{"formula": "GaLiS2", "sg": "C2", "xc": "PBE+D3(BJ)", "total (electronic + ionic) dielectric constant": 9.3}